{"formula": "Ga2In2Se3S", "case": "2D slab", "xc": "PBE+D4", "remark": "doubtful: it includes the strain energy of another functional's geometry", "enthalpy of mixing from the two-dimensional end members InGaS2 and InGaSe2 of the same structure type [meV per atom]": 10.11}
{"formula": "GaInSeS", "case": "2D slab", "xc": "PBEsol+D3", "remark": "doubtful: it includes the strain energy of another functional's geometry", "enthalpy of mixing from the two-dimensional end members InGaS2 and InGaSe2 of the same structure type [meV per atom]": 3.269}